We ran PET-MAD-S 1.6 (machine-learned potential) on Cd5SSe2Te2 in Cm and found that its E_f is -0.69 eV atom⁻¹. When Pb5S4Te in Immm is calculated with vdW-DF3-opt1 (remark: doubtful: it includes the strain energy of another functional's geometry), the E_f is -0.58 eV atom⁻¹. We ran LDA on Cs4PtO4 in C2/m (remark: doubtful: it includes the strain energy of another functional's geometry) and found that its E_f is -1.48 eV atom⁻¹. When Y8Ge3Se5 in R-3m is calculated with PET-OMat-S (machine-learned potential), the E_f is -1.55 eV atom⁻¹. We ran PBEsol on AgInSn in P2/m and found that its E_f is -0.01 eV atom⁻¹. When BaSr3N2FBr in P2/m is calculated with WC (remark: doubtful: it includes the strain energy of another functional's geometry), the E_f is -1.87 eV atom⁻¹. When ScAuSnS4 in Imma is calculated with PBEsol, the E_f is -0.86 eV atom⁻¹. When La5Pt2 in C2/c is calculated with PET-OMAD-S (machine-learned potential), the E_f is -0.79 eV atom⁻¹. We ran HSE06 on HfZr2NbN4 in R3m (remark: doubtful: it includes the strain energy of another functional's geometry) and found that its E_f is -1.63 eV atom⁻¹. We ran MS-B86bl on LaRh2 in P63/mmc (remark: doubtful: it includes the strain energy of another functional's geometry) and found that its E_f is -0.63 eV atom⁻¹. When InSbO3 in R-3 is calculated with MACE-MPA-0+D3(BJ) (machine-learned potential), the E_f is -1.62 eV atom⁻¹. We ran PET-OMAD-S (machine-learned potential) on TaMo3Se6Te2 in Cm (remark: doubtful: it includes the strain energy of another functional's geometry) and found that its E_f is -0.62 eV atom⁻¹. When Rb2Hg3Sn2S8 in P-1 is calculated with HSE06 (remark: doubtful: it relaxed to a cell whose proportions differ from the given one's by over 8%), the E_f is -0.61 eV atom⁻¹. When Fe2Cu4AlIn7 in C2 is calculated with r2SCAN, the E_f is 0.07 eV atom⁻¹. When Li6SnSi2F18 in P3 is calculated with r2SCAN+D3(BJ), the E_f is -3.26 eV atom⁻¹. When Co10Ni3Pt3 in Imm2 is calculated with N12 (remark: doubtful: it includes the strain energy of another functional's geometry), the E_f is -0.02 eV atom⁻¹. When double perovskite Ba2YNbO6 is calculated with MACE-MPA-0 (machine-learned potential), the E_f is -3.19 eV atom⁻¹. We ran PET-MAD-S 1.6 (machine-learned potential) on PdPt3Sn8 in Pm-3m and found that its E_f is -0.41 eV atom⁻¹. When Ba3LaO4 in C2/m is calculated with PBEsol, the E_f is -2.72 eV atom⁻¹. When In2SiS2Se in P-1 is calculated with LDA (remark: doubtful: it includes the strain energy of another functional's geometry), the E_f is -0.51 eV atom⁻¹. We ran PET-MAD-S 1.6 (machine-learned potential) on ordered Zn0.2Cd0.8S in I-4 and found that its E_f is -0.86 eV atom⁻¹. We ran r2SCAN on SrCdAsI in R-3m (remark: doubtful: it includes the strain energy of another functional's geometry) and found that its E_f is -1.27 eV atom⁻¹. When eta-carbide-type Ti4Cu2O is calculated with r2SCAN+D3(BJ), the E_f is -1.00 eV atom⁻¹. When V5W3Pd4 in I4mm is calculated with HSE06, the E_f is -0.10 eV atom⁻¹. We ran r2SCAN+D4 on Ag3BrI2 in Imm2 and found that its E_f is -0.47 eV atom⁻¹. We ran r2SCAN on SrPbSe2 in R-3m and found that its E_f is -1.51 eV atom⁻¹. When HfNiRu5Zn in Amm2 is calculated with MACE-MPA-0 (machine-learned potential), the E_f is -0.04 eV atom⁻¹. When HfTi2Al2 in P4/mbm is calculated with optB88-vdW (remark: doubtful: it includes the strain energy of another functional's geometry), the E_f is -0.31 eV atom⁻¹. When CaSn2S4 in Ama2 is calculated with HSE06, the E_f is -0.92 eV atom⁻¹. We ran r2SCAN+D4 on AgCu4 in I4/mmm and found that its E_f is 0.07 eV atom⁻¹. When Ag3Te2 in P-421m is calculated with r2SCAN, the E_f is -0.07 eV atom⁻¹. We ran HSE06 on SrAgAuSnS4 in C2 and found that its E_f is -0.79 eV atom⁻¹.